Calculated properties

Cd3Hg3S2Se4 (P3m1), P substituting for Se (site 2 of 4), 1 in 12; DFT-PBEsol (remark: doubtful: it includes the strain energy of another functional's geometry); substitution energy E<sub>sub</sub>: 1.30 eV